First-principles data

compound & symmetry & functional & remark & formation energy [eV per atom] \\
\hline
Ba$_{4}$Zn & I4/mmm, no. 139 & MS-PBEl & doubtful: it includes the strain energy of another functional's geometry & -0.01 \\